r²SCAN gives an O atom (bonded to 1 In and 2 Ga; 3.53 Å from the defect) at an O vacancy holding one H (charge -1; as H on metal; the missing O was bonded to 2 Ga and 1 Zn; nearest metals Zn at 1.5 Å, Ga at 1.7 Å, Ga at 2.1 Å, In at 3.3 Å and In at 3.8 Å) in underdense amorphous InGaZnO4 of density 5.24 g/cm³ (remark: such values missed their lab check; a learned potential made the glass; metals trap two of the electrons, and in HSE06 such forms are almost never as stable as charge +1) a ¹⁷O NMR quadrupolar coupling parameter C_Q of 5.93 MHz and a quadrupole asymmetry parameter η of 0.24.

B2GP-PLYP-D3(BJ)//ωB97X-D3(BJ) predicts that the gas-phase dissociative electron attachment e⁻ + Ir(MeCp)(CO) → Ir(CO) + MeCp⁻ (remark: not checked against measurements; a ground state's spin is unsure) has a thermodynamic threshold (T = 0 K) of 1.62 eV.

optB88-vdW//rev-vdW-DF2 predicts that the reaction MoO2Br2* + AlH2* → AlH2Br* + MoO2Br* on Mo(110) (remark: this method puts whole depositions too far uphill) has a surface reaction energy ΔE, each adsorbate in its own cell of 0.15 eV.

r2SCAN with HSE06 band edges gives As on Al's site in rhombohedral LaAlO3 in R-3c (with the pure elements as reservoirs) (remark: not checked against measurements) a formation energy with the Fermi level at midgap of 6.03 eV and a most stable charge state with the Fermi level at midgap of 2 e.

rev-vdW-DF2 gives the formation of 2 SiH2* from adsorbed SiH2SiH2 on the Si-terminated (011) facet of IrSi (axis lengths c > a > b) a Si–Si separation in the transition state of the bond undergoing scission of 3.25 Å, a ν_imag of the transition state (magnitude, slab frozen) of 96 cm^-1, a net atomic Bader charges summed over the adsorbate in the transition state of 0.98 e and a ZPE correction to the forward barrier of -0.02 eV.

RPBE//rev-vdW-DF2 gives the reaction HBr* → Br* + H* on Si-terminated Mo5Si3(110) (remark: not checked against measurements) a surface reaction energy ΔE, each adsorbate in its own cell of -1.81 eV.

r2SCAN + T-matrix and Boltzmann transport predicts that Ru on Al's site in α-Al2O3 in R-3c (charge -1, no free-carrier scattering, 1e20 defects/cm³, averaged over directions) (remark: this method missed its lab check on dopants that give free carriers; the defect's scattering is probably a little low) has a phononic thermal conductivity k_ph at 200 K of 48.5 W m-1 K-1, a phononic thermal conductivity k_ph at 400 K of 21.9 W m-1 K-1 and a phononic thermal conductivity k_ph at 600 K of 14.9 W m-1 K-1.

HSE06 gives interstitial arsenic (As_{i}) diffusion in C-type Y2O3 (path: the lowest for long-range travel, charge -1) (remark: a rival form or path lies close; not checked against measurements) a ΔV_m (> 0 if the migration barrier rises under compression) of -0.9 Å^3, a minimum ∂E_m/∂ε_biax over orientations, (001) plane, tensile strain positive of -107 meV/%, a strain derivative of the migration barrier for biaxial strain in the (001) plane (tensile positive), maximum over orientations of 70 meV/%, a minimum strain derivative of the migration barrier over orientations, uniaxial stress along [110] (tensile strain positive) of -85 meV/% and a max. dE_m/dε over orientations (uniaxial stress ∥ [110], tensile ε > 0) of 86 meV/%.

PBEsol ΔSCF on r2SCAN+rVV10 geometries gives a W atom (in F4W; bonded to 4 F, and to Ru of the surface) of the adsorbed product of the step WF5* → WF4* + F* (earlier: WF6 dissociates at its bond to F) on pristine Ru(0001) (0.99 nm⁻² coverage) (remark: its lab check passed, but had no case like this; its calibration, in a metal, may not carry over; the product may have lower forms; less sure for a transition metal in a compound) a W 4f7/2 binding energy (referenced to the Fermi level, calibrated to one measured line) of 33.51 eV.

HSE06 predicts that a Si dangling bond (Si₂O back-bonds) near the interface of SiO2 with Si0.75Ge0.25(001) strained to the Si lattice (0.7 Å into the Si0.75Ge0.25 from interface 2, total charge 0, reaction: Si-H + H′2 → Si-H′ + HH′) (remark: one path at one site in one model; the products have a lower arrangement; this method missed its lab check) has a final-state energy relative to the isolated neutral passivated site and gas-phase H2 of 0.83 eV.

scalar-relativistic Hartree-Fock gives the lithium–tungsten neutral-atom pair in isolation (state: lowest found, energy reference: free atoms) (remark: not checked against measurements; lacks spin-orbit coupling, which matters here) an energy relative to the separated atoms at R = 0.7 Å of 127.0 eV, an energy relative to the separated atoms at R = 0.8 Å of 79.78 eV, an energy relative to the separated atoms at R = 0.9 Å of 51.12 eV, an energy relative to the separated atoms at R = 1 Å of 33.37 eV, an energy relative to the separated atoms at R = 1.1 Å of 22.43 eV and an energy relative to the separated atoms at R = 1.2 Å of 15.76 eV.

r2SCAN on r2SCAN+rVV10 geometries predicts that reacted WCl6 (split into Cl5W (on Ir) and Cl (on Ir)) on pristine Ir(111) (0.98 nm⁻² coverage) (remark: other products may be lower) has a post-adsorption work function φ of 5.60 eV.

optB88-vdW//r2SCAN+rVV10 gives an inhibitor layer of trimethoxy(phenyl)silane (bound by SiPh(OMe)3 + H* → SiC8H11O2* + CH4O) on amorphous SiO2 with 4.1 OH per nm² (1.45 nm² cell) (remark: r2SCAN+rVV10 missed its lab check on layers' densities and losses; one patch of a glass that a learned potential made; the slab has a lower form; this layer may not form) a differential reaction energy per molecule between coverages of 0 and 0.7 nm⁻² of -1.13 eV, a differential reaction energy per molecule between coverages of 0.7 and 1.4 nm⁻² of -0.93 eV, a differential reaction energy per molecule between coverages of 1.4 and 2.1 nm⁻² of -0.92 eV and a differential reaction energy per molecule between coverages of 2.1 and 2.8 nm⁻² of -0.36 eV.

r²SCAN gives O-vacancy defect in amorphous In2O3 (Δμ = 0 relative to ½O2, E_F = CBM, sample 2 with 180 atoms) (remark: a learned potential made the glass; not checked against measurements; corrected for the glass's own relaxation) an E_f + E_m (lowest formation energy, long-range migration barrier), q = +2 of 2.06 eV.

HSE06 predicts that the point defect Sr_{Si} in α-Si3N4 (6c Wyckoff site, 4 N neighbors, mean distance 1.74 Å) (remark: a charge may not be stable) has an E_ZPL (electron capture, initial charge -1) of 3.38 eV, a Franck-Condon shift d_FC for capture of an electron by a center of charge -1 of 0.95 eV, an average vibrational quantum for electron capture by a centre of charge -1 of 89 meV, a lower bound on the Huang–Rhys factor S for electron capture in charge state -1 of 10.7, a classical ΔE_b for nonradiative electron capture at charge -1 of 1.53 eV and a free-to-bound emission peak (radiative electron capture, initial q = -1) of 2.42 eV.

PBEsol gives orthorhombic Pbca (antipolar) Hf0.5Zr0.5O2 doped with Sn at a 6.25% cation-site fraction and made O-deficient by uncompensated vacancies on 3.12% of O sites (σ = 0, single SQS configuration, Hf15Zr15Sn2O62) (remark: not checked against measurements) a shortest pseudocubic lattice parameter of 4.989 Å, a b_pc (a_pc ≤ b_pc ≤ c_pc) of 5.085 Å and a maximum pseudocubic lattice parameter of 5.243 Å.

r²SCAN gives a freestanding 1.47 nm (110) film of RhAl in Pm-3m (thickness of 7 atomic planes) a g(E_F), electronic density of states per atom at the Fermi level of 0.263 states/(eV atom).

r2SCAN-D4/SMD//B3LYP-D4 predicts that the aqueous-phase scission of the Si-O linkage by HF2⁻ in the Si(CH3)(OH)2-OSi(OH)3 cluster representing an organosilicate low-κ dielectric (3 additional explicit water molecules, 1 M etchant, associative pathway, not the lowest path found) (remark: this method missed its lab check) has an effective activation Gibbs energy at 25 °C (maximum rise above the lowest preceding minimum, reactants included) of 64.8 kJ mol⁻¹.

ωB97M-V//ωB97X-D3(BJ) gives Br-atom loss on electron ionization of gaseous FeBr(CO)2 (products: Fe(CO)2⁺ + Br + 2 e⁻) (remark: not checked against measurements; a ground state's spin is unsure) a thermodynamic threshold (T = 0 K) of 9.94 eV.

RPBE predicts that WAlB MAB phase (remark: not checked against measurements) has an areal ballistic conductance for transport normal to the (001) plane of 0.319 ×10¹⁵ S/m², an areal ballistic conductance for transport normal to the (100) plane of 0.442 ×10¹⁵ S/m², an areal ballistic conductance for transport normal to the (010) plane of 0.197 ×10¹⁵ S/m², an areal ballistic conductance for transport normal to the (110) plane of 0.433 ×10¹⁵ S/m², an areal ballistic conductance for transport normal to the (101) plane of 0.382 ×10¹⁵ S/m² and an areal ballistic conductance for transport normal to the (011) plane of 0.314 ×10¹⁵ S/m².

ωB97M-V/SMD//B3LYP-D4 predicts that Si–O bond cleavage in Si(OSiH3)F2-OSiH3 (a cluster model of SiO2) by HF2⁻ in aqueous solution (3 additional explicit water molecules, 1 M etchant, associative pathway, not the lowest path found) (remark: this method missed its lab check) has an effective activation Gibbs energy at 25 °C (maximum rise above the lowest preceding minimum, reactants included) of 24.2 kJ mol⁻¹.

r²SCAN predicts that the point defect Be_{Ga} in wurtzite GaN (μ_tot(q = 0) = 1 μB, μ_tot(q = -1) = 0 μB) (remark: one charge would lose its carrier to a band; this level is far from its measurements; such values missed their lab check) has a 1D effective phonon energy ħΩ, charge 0, 0/-1 CCD of 23 meV, a ΔE_rel at q = -1, initial geometry q = 0 of 0.97 eV, a Huang–Rhys factor in charge state -1, starting from the geometry of charge state 0 of 18, a 1D effective phonon energy ħΩ, charge -1, 0/-1 CCD of 51 meV and a full width at half maximum of the emission band at 0 K for electron capture at charge 0 of 0.49 eV.

LAK on r2SCAN geometries predicts that 3C-SiC (F-43m) with Sn on 0.926% of the C sites (4.5×10²⁰ cm⁻³) (periodic array of neutral dopants, at the undoped r2SCAN lattice, no spin-orbit coupling) (remark: not checked against measurements) has a doping-induced shift of the lowest sublevel of the split valence band edge of -0.081 eV, a spectral weight in the lowest-energy level arising from valence band edge splitting of 85 %, a shift of the second-lowest VBM sublevel (doped − undoped) of 0.819 eV and a spectral weight w of the second-lowest-lying state split from the VB edge of 11 %.

transition-state theory on r2SCAN+rVV10 (no better than guessing on published processes) gives the initial uptake of MoCl5 after the inhibitor (dimethylamino)trimethylsilane (100 Pa; a layer with a one-molecule gap in each cell wherever it stays) on amorphous Si3N4 with 4.3 NH2 and 4.3 NH per nm² versus amorphous SiO2 with 4.1 OH per nm² (precursor at 10 Pa) (remark: this method missed its lab check on sticking probabilities; first steps on ideal surfaces, not a film's selectivity; one patch of a glass that a learned potential made; the slab has a lower form; this approach missed its lab check on selectivity) a log10 of the uptake rate ratio of Si3N4 to SiO2 at 250 °C of 6.2.